Calculated properties

gaseous CuH(dmap), name: (1-dimethylamino-2-propoxo)hydridocopper; ωB97M-V//ωB97X-D3(BJ); Cu(3d) character of the attached electron's orbital at the anion's equilibrium geometry: 57 %; Cu(4s) character of the attached electron's orbital at the anion's equilibrium geometry: 22 %; H(1s) character of the attached electron's orbital at the anion's equilibrium geometry: 6 %; O(2p) character of the attached electron's orbital at the anion's equilibrium geometry: 6 %; N(2p) character of the attached electron's orbital at the anion's equilibrium geometry: 5 %; excess-electron orbital RMS radius (optimised anion): 1.5 Å